Computed values

- SrRuAlO6 (space group P312): MACE-MPA-0 (machine-learned potential) G$_{VRH}$ 31.68 GPa, isotropic Young's modulus in the Voigt–Reuss–Hill (VRH) scheme 84.50 GPa, c$_{11}$ 163.0 GPa, c$_{12}$ 86.05 GPa, c$_{13}$ 48.41 GPa, c$_{33}$ 104.4 GPa
- orthorhombic ordered Hf$_{0.5}$Ti$_{0.5}$S$_{2}$ (space group Imma, No. 74): SG4 G$_{VRH}$ 32.02 GPa, isotropic Young's modulus in the Voigt–Reuss–Hill (VRH) scheme 78.70 GPa, ω$_{max}$(Γ) of the simulation cell 350.0 cm^-1, ν$_{VRH}$ 0.229, longitudinal wave speed c$_{L}$ in a polycrystal 4.330 km/s, v$_{t}$ (polycrystal) 2.567 km/s
- Be8Hf3Zr (space group Fmmm): PET-OMAD-S (machine-learned potential) G$_{VRH}$ 82.07 GPa, isotropic Young's modulus in the Voigt–Reuss–Hill (VRH) scheme 198.4 GPa, ω$_{max}$(Γ) of the simulation cell 604.4 cm^-1, ΔE$_{mix}$ vs. P6/mmm Be$_{2}$Hf and P6/mmm Be$_{2}$Zr 0.669 meV atom⁻¹, ν$_{VRH}$ 0.209, longitudinal wave speed c$_{L}$ in a polycrystal 5.470 km/s
- orthorhombic Pt-Pd-Cu compound PtPd$_{2}$Cu (space group Cmcm, No. 63): EAM (force field) G$_{VRH}$ 59.16 GPa, isotropic Young's modulus in the Voigt–Reuss–Hill (VRH) scheme 162.3 GPa, ν$_{VRH}$ 0.372, longitudinal wave speed c$_{L}$ in a polycrystal 4.538 km/s, v$_{t}$ (polycrystal) 2.051 km/s, Debye temperature derived from elastic moduli 286.3 K
- Pb2CN2BrCl (space group Cm): PET-OMAD-S (machine-learned potential) G$_{VRH}$ 12.99 GPa, isotropic Young's modulus in the Voigt–Reuss–Hill (VRH) scheme 34.50 GPa, ω$_{max}$(Γ) of the simulation cell 1934 cm^-1, ΔE$_{mix}$ vs. C2/m Pb$_{2}$CN$_{2}$Cl$_{2}$ and C2/m Pb$_{2}$CN$_{2}$Br$_{2}$ 2.722 meV atom⁻¹, ν$_{VRH}$ 0.328, longitudinal wave speed c$_{L}$ in a polycrystal 2.869 km/s
- tetragonal Mg-Pt-Cu compound Mg$_{4}$Pt$_{5}$Cu (space group P4/mmm, No. 123): MACE-MPA-0 (machine-learned potential) G$_{VRH}$ 53.09 GPa, isotropic Young's modulus in the Voigt–Reuss–Hill (VRH) scheme 140.0 GPa, c$_{11}$ 214.7 GPa, c$_{12}$ 77.22 GPa, c$_{13}$ 114.3 GPa, c$_{33}$ 134.0 GPa
- MnGa2O4 (space group Fd-3m): MACE-MPA-0 (machine-learned potential) (remark: not the ground state) G$_{VRH}$ 56.51 GPa, isotropic Young's modulus in the Voigt–Reuss–Hill (VRH) scheme 151.7 GPa, c$_{11}$ 202.0 GPa, c$_{12}$ 139.9 GPa, c$_{44}$ 84.37 GPa, ω$_{max}$(Γ) of the simulation cell 651.5 cm^-1
- hexagonal Nb-V-Rh compound Nb$_{2}$V$_{3}$Rh (space group P6$_{3}$/mmc, No. 194): PET-OMat-S (machine-learned potential) G$_{VRH}$ 64.23 GPa, isotropic Young's modulus in the Voigt–Reuss–Hill (VRH) scheme 172.8 GPa, c$_{11}$ 266.8 GPa, c$_{12}$ 129.7 GPa, c$_{13}$ 148.8 GPa, c$_{33}$ 292.8 GPa
- Y2Pt10Al3Ga (space group Amm2): PET-OMAD-S (machine-learned potential) G$_{VRH}$ 72.40 GPa, isotropic Young's modulus in the Voigt–Reuss–Hill (VRH) scheme 191.7 GPa, ω$_{max}$(Γ) of the simulation cell 372.2 cm^-1, ΔE$_{mix}$ vs. I4/mmm YPt$_{5}$Al$_{2}$ and I4/mmm YPt$_{5}$Ga$_{2}$ 0.830 meV atom⁻¹, ν$_{VRH}$ 0.324, longitudinal wave speed c$_{L}$ in a polycrystal 4.275 km/s
- tetragonal zirconium palladium bismuth antimonide (Zr$_{4}$Pd$_{2}$BiSb$_{5}$) (space group I-42m, No. 121): PET-OMat-S (machine-learned potential) G$_{VRH}$ 29.18 GPa, isotropic Young's modulus in the Voigt–Reuss–Hill (VRH) scheme 79.10 GPa, ω$_{max}$(Γ) of the simulation cell 179.5 cm^-1, ΔE$_{mix}$ vs. P-4m2 Zr$_{2}$PdSb$_{3}$ and P-4m2 Zr$_{2}$PdBi$_{3}$ 12.41 meV atom⁻¹, ν$_{VRH}$ 0.355, longitudinal wave speed c$_{L}$ in a polycrystal 3.942 km/s
- orthorhombic GeLa$_{4}$Si$_{3}$Zn$_{4}$ (space group Imm2, No. 44): PET-OMAD-S (machine-learned potential) G$_{VRH}$ 48.39 GPa, isotropic Young's modulus in the Voigt–Reuss–Hill (VRH) scheme 119.8 GPa, ω$_{max}$(Γ) of the simulation cell 335.2 cm^-1, ΔE$_{mix}$ vs. P63/mmc LaZnSi and P63/mmc LaZnGe -1.200 meV atom⁻¹, ν$_{VRH}$ 0.237, longitudinal wave speed c$_{L}$ in a polycrystal 4.767 km/s
- orthorhombic Co-Pd-Fe-Ni compound Co$_{6}$Pd$_{2}$FeNi (space group Amm2, No. 38): MACE-MPA-0 (machine-learned potential) G$_{VRH}$ 58.07 GPa, isotropic Young's modulus in the Voigt–Reuss–Hill (VRH) scheme 156.7 GPa, ω$_{max}$(Γ) of the simulation cell 242.7 cm^-1, ΔE$_{mix}$ vs. Cmcm Co$_{3}$PdNi and Cmcm Co$_{3}$PdFe 4.471 meV atom⁻¹, ν$_{VRH}$ 0.350, longitudinal wave speed c$_{L}$ in a polycrystal 5.197 km/s